Calculated properties

Sc3BiSe4Cl4 (Cm, no. 8) / r2SCAN+D3(BJ) / mean distance from Bi to its 6 nearest neighbours: 2.863 Å / mean distance from Sc to its 6 nearest neighbours: 2.642 Å